Q: What does r²SCAN+rVV10, averaged at 300 K give for CdZr(AsO4)2 (C2/m)?
A: The average effective mass of holes is 3.10 mₑ.

Task: estimate the r²SCAN+rVV10, averaged at 300 K result for In2S3 (R-3c).
Answer: average effective mass of holes 0.97 mₑ

Q: What does r²SCAN+rVV10, averaged at 300 K give for 8H-zinc sulfide (P63mc)?
A: The average effective mass of holes is 1.10 mₑ.
In experiments on ZnS (phase not stated), the hole mass is 0.57 m_e (average weighted mass).

Q: What does r²SCAN, averaged at 300 K, over all directions give for cubic strontium titanate?
A: The average effective mass of holes is 1.84 mₑ.

Q: What does r²SCAN+rVV10, averaged at 300 K give for 8H-silicon carbide?
A: The average effective mass of holes is 1.20 mₑ.
Experiment gives SiC (4H, P63mc) a hole mass of 1 m_e (300 K).

Q: What does r²SCAN+rVV10, without spin-orbit coupling, averaged at 300 K, over all directions give for ordered MgSnAs1.5P0.5 (C2)?
A: The average effective mass of holes is 0.49 mₑ.

Q: What does r²SCAN, averaged at 300 K, over all directions give for NaAsS2 (P21/c)?
A: The average effective mass of holes is 1.56 mₑ.

Q: What does r²SCAN, averaged at 300 K, over all directions give for ZnAlAsS (Pmm2)?
A: The average effective mass of holes is 0.41 mₑ.

Task: estimate the r²SCAN+rVV10, averaged at 300 K result for GaSiO3 (P21).
Answer: average effective mass of holes 4.36 mₑ

Q: What does r²SCAN+rVV10, averaged at 300 K give for weberite-type Ag2ZnAlF7?
A: The average effective mass of holes is 24.13 mₑ.

Task: estimate the r²SCAN+rVV10, without spin-orbit coupling, averaged at 300 K, over all directions result for Sc4O4S3 (Amm2).
Answer: average effective mass of holes 0.71 mₑ

Task: estimate the r²SCAN+rVV10, averaged at 300 K result for zirconium silicate (I41/amd).
Answer: average effective mass of holes 2.37 mₑ

Task: estimate the r²SCAN+rVV10, averaged at 300 K result for α-cesium fluorosulfite.
Answer: average effective mass of holes 7.61 mₑ

Task: estimate the r²SCAN+rVV10, averaged at 300 K result for silver hexafluorosilicate (P-3m1).
Answer: average effective mass of holes 6.14 mₑ

Task: estimate the r²SCAN+rVV10, averaged at 300 K result for Zn2Ta2O7 (C2/m).
Answer: average effective mass of holes 3.29 mₑ

Q: What does r²SCAN+rVV10, without spin-orbit coupling, averaged at 300 K, over all directions give for bismuth tungstate (C2/m)?
A: The average effective mass of holes is 2.84 mₑ.

Q: What does r²SCAN+rVV10, averaged at 300 K give for ZnHfF6 (Fm-3m)?
A: The average effective mass of holes is 1.48 mₑ.

Task: estimate the r²SCAN+rVV10, without spin-orbit coupling, averaged at 300 K, over all directions result for ordered CdTe0.25Se0.75 (Pmm2).
Answer: average effective mass of holes 0.50 mₑ

Task: estimate the r²SCAN, without spin-orbit coupling, averaged at 300 K, over all directions result for ilmenite-type magnesium metagermanate (R-3).
Answer: average effective mass of holes 3.40 mₑ

Q: What does r²SCAN+rVV10, averaged at 300 K give for ilmenite-type zinc metatitanate?
A: The average effective mass of holes is 1.74 mₑ.

Task: estimate the r²SCAN+rVV10, averaged at 300 K result for silver aluminate (P63/mmc).
Answer: average effective mass of holes 2.56 mₑ

Q: What does r²SCAN, averaged at 300 K, over all directions give for TlIn3Se4 (I422)?
A: The average effective mass of holes is 0.49 mₑ.

Q: What does a calculation of effective masses (r²SCAN on HSE06's structure, without spin-orbit coupling) give for hexagonal Al4SiC4?
A: The average effective mass of holes is 2.43 mₑ, the hole effective mass in the lightest direction is 1.70 mₑ, the m_h* along the heaviest direction is 16.91 mₑ, the hole density-of-states effective mass is 5.26 mₑ, the energy separation between the highest and second-highest valence bands at the VBM k-point is 0.00 eV and the closest approach in energy of the top valence band to the next lower band around the VBM is 0.00 eV.

Q: What does r²SCAN+rVV10, without spin-orbit coupling, averaged at 300 K, over all directions give for KBaBiWO6 (F-43m)?
A: The average effective mass of holes is 0.34 mₑ.